DFT-PBEsol gives HfMoN2 (P-6m2) a lattice parameter a of 2.975 Å, a c of 5.498 Å, a crystal density of 11.92 g/cc and an average nearest-neighbour interatomic distance of 2.180 Å.